Computed values

GGA-PBEsol gives C on O's site in a stack of amorphous HfO2 and amorphous SiO2 between TiN(001) electrodes with 1.7 more O per nm² (in the electrode's outer plane at interface 2 (with the amorphous SiO2), at a site bonded to 1 Si + 1 Ti, 8.6×10¹³ per cm²) (remark: one site in one model; the defect moves or rebonds away from this site) a Bader charge of the C atom of -0.87 e.
r2SCAN+rVV10 gives a neutral C atom on P's site in adsorbate-free InP(110) (1.47 nm² cell) a Bader charge of the C atom (in the top atomic layer) of -1.13 e, a Bader charge of the C atom (in the second atomic layer) of -1.35 e, a Bader charge of the C atom (in the third atomic layer) of -1.36 e, a Bader charge of the C atom (in the fourth atomic layer) of -1.36 e and a Bader charge of the C atom (in the sixth atomic layer) of -1.36 e.
r2SCAN+rVV10 gives a C-for-Te substitution (C_Te) in Bi₃SbTe₆ (R3̄m) (an ordered alloy, on the 6c site with 3 Bi neighbours at a mean 3.07 Å) (remark: this charge state isn't settled) a Bader charge of the C atom (defect charge +2) of -1.14 e, a Bader charge of the C atom (defect charge -1) of -1.02 e and a Bader charge of the C atom (defect charge -2) of -1.21 e.
GGA-PBEsol gives carbon on nitrogen's site in a stack of monoclinic HfO₂(010) sandwiched between TiN(001) electrodes with 7.5 more oxygen atoms per nm² (in the electrode's outer plane at interface 1, at a site bonded to 5 Ti, 9.4×10¹³ per cm²) (remark: one site in one model) a Bader charge of the C atom of -1.54 e.